DFT results

Crystal  Space group  Theory  Lattice thermal conductivity at 300 K, averaged over x, y and z [W/(m·K)]  in-plane (⊥ c) lattice thermal conductivity at 300 K [W/(m·K)]  c-axis phonon thermal conductivity κph at T = 300 K [W/(m·K)]  Average lattice thermal conductivity of the isotopically pure crystal at 300 K [W/(m·K)]
KLaO2  R-3m  PET-MAD-S 1.6 (machine-learned potential)  4.800  6.019  2.362  4.815